When a W_In-Li_Zn pair in InGaZnO4 (P2/m) (Ga and Zn ordered in rows, charge 0, spin 1, on the In site with 6 O at a mean 2.19 Å, about C1 symmetry, nucleus: Li with 4 O at 1.96 to 2.05 Å, part of the defect, 3.51 Å from the atom with the most spin) is calculated with PBEsol on HSE06 geometries (remark: sensitive to the k-mesh), the contact hyperfine coupling to the lithium-7 nucleus is -0.04 MHz, the anisotropic ⁷Li hyperfine constant b (A∥ = a + 2b) is 0.59 MHz, the ⁷Li quadrupolar coupling constant CQ is -0.07 MHz and the atomic spin population (Voronoi partitioning) is 0.001 electrons.

When a Li_Ga-B_Ga pair in GaN (charge -1, spin 1/2, about C1 symmetry, nucleus: Li with 3 N at 1.95 to 1.96 Å, part of the defect, 2.56 Å from the atom with the most spin) is calculated with DD-PBE0 on HSE06 geometries, the contact hyperfine coupling to the lithium-7 nucleus is -4.56 MHz, the anisotropic ⁷Li hyperfine constant b (A∥ = a + 2b) is 2.08 MHz, the ⁷Li quadrupolar coupling constant CQ is -0.40 MHz and the atomic spin population (Voronoi partitioning) is 0.016 electrons.

When a Li_Al-Ga_Al pair in AlN (charge +1, spin 3/2, about Cs symmetry, nucleus: Li with 4 N at 2.01 to 2.10 Å, part of the defect, 2.09 Å from the atom with the most spin) is calculated with PBEsol on HSE06 geometries, the contact hyperfine coupling to the lithium-7 nucleus is -5.88 MHz, the anisotropic ⁷Li hyperfine constant b (A∥ = a + 2b) is -0.62 MHz, the ⁷Li quadrupolar coupling constant CQ is 0.04 MHz and the atomic spin population (Voronoi partitioning) is 0.102 electrons.